DFT results

When C4Ta7Zr (space group P3m1, trigonal) is calculated with DFT-PBEsol (remark: doubtful), the energy of mixing from Zr2C and Ta2C in the P-3m1 structure is 17.76 meV/atom.